| compound | system | method | remark | removal energy at the easiest site found, with any ligands taken from the surface [eV] |
|---|---|---|---|---|
| AlN(10-10), with one NH2 on each top Al and one H on each top N, after adsorbing 6.5 HF per nm² | removal of one surface atom as NH3(g), 0.93 nm² cell | r2SCAN+rVV10 | not checked against measurements; an upper bound | 0.41 |
| TiO₂(001) (anatase, initially bare) after HBr adsorption to a surface coverage of 10.9 per square nanometer | removal of one surface atom as H2O(g), 1.28 nm² cell | RPBE//r2SCAN+rVV10 | not checked against measurements; a lower structure may exist; a rebuilt layer, which a real surface needn't reach; an upper bound; the starting surface has a lower form | -0.05 |